First-principles data

With RPBE, we obtain for a (1 0 3) slab of tetragonal IrMnNdSi2 (space group P4/nmm) (slab: large) an Ead of O using RPBE of -1.303 eV.

With RPBE, we obtain for hexagonal Pd5Sr (space group P6/mmm) (remark: +0.73 eV on another face) an Ead of O using RPBE of 0.24 eV.

Calculations on the (011) surface of RuP (space group Pnma) with RPBE yield an Ead of O using RPBE of 0.44 eV, a CO adsorption energy (RPBE) of -1.16 eV and a RPBE adsorption energy difference ΔE_O − ΔE_CO of 1.60 eV.

With RPBE, we obtain for a (10-10) slab of Nb2GeC MAX phase an Ead of O using RPBE of -0.812 eV.

Calculations on the (10-10) surface of CaCu2Zn3 (space group P6/mmm) with RPBE (remark: relaxed again to a volume 10% larger than its try's) yield an Ead of O using RPBE of -1.47 eV.

With RPBE, we obtain for the (001) surface of epsilon1-Cu3Ge (space group Pmmn) an Ead of O using RPBE of 1.09 eV, an OH adsorption energy (RPBE) of 0.46 eV and a RPBE adsorption energy difference ΔE_O − ΔE_OH of 0.63 eV.

With RPBE, we obtain for a (1 1 6) slab of tetragonal Al2CaGe2 (space group I4/mmm) (slab: large) an Ead of O using RPBE of -1.81 eV.

With RPBE, we obtain for a (0 0 1) slab of tetragonal Nb4HfC4 (space group I4/m) an Ead of O using RPBE of -1.773 eV.

With RPBE, we obtain for a (0001) slab of rhombohedral Zn16AuY2 (space group R3m) an Ead of O using RPBE of -0.97 eV, an Ead of C using RPBE of 2.29 eV and a difference in energy of adsorption (C minus O) at the GGA-RPBE level of 3.26 eV.

With RPBE, we obtain for cubic Pt4NdNa (space group F-43m) (remark: +0.15 eV on another face) an Ead of O using RPBE of -0.33 eV.

With RPBE, we obtain for a (1 1 0) slab of tetragonal Nb5Te4 (space group I4/m) an Ead of O using RPBE of -0.446 eV.

With RPBE, we obtain for rhombohedral Ag3Pd4 (space group R-3m) (remark: +1.65 eV on another face) an Ead of O using RPBE of 1.45 eV.

Calculations on NiP (space group Cmc21) with RPBE (remark: +0.00 eV on another face) yield an Ead of O using RPBE of 0.24 eV.

With RPBE, we obtain for a (0 1 0) slab of monoclinic NiMnSi2 (space group P2_1) (slab: large) an Ead of O using RPBE of -0.70 eV.

Calculations on a (01-12) slab of rhombohedral ScYO2 (space group R-3m) with RPBE yield an Ead of O using RPBE of -3.13 eV.

With RPBE, we obtain for a (1 0 0) slab of maslovite (PtBiTe) an Ead of O using RPBE of 1.73 eV, a CO adsorption energy (RPBE) of -0.56 eV and a RPBE adsorption energy difference ΔE_O − ΔE_CO of 2.288 eV.